Calculated properties

A C atom (bonded to 2 H, C and S) of intact adsorbed EtSH on dehydrated amorphous SiO2 surface exposing strained silicon atoms and bearing 1.4 free OH groups per square nanometer (coverage = 0.69/nm2) was studied in PBEsol ΔSCF on r2SCAN+rVV10 geometries (remark: its lab check passed, but had no case like this; one small patch, and a learned potential made the glass; the surface is metastable, as it has a lower form; at best metastable, as a reacted form is lower), where its C 1s XPS binding energy referred to the vacuum level of the surface before adsorption and calibrated to a single measured peak equals 292.28 eV.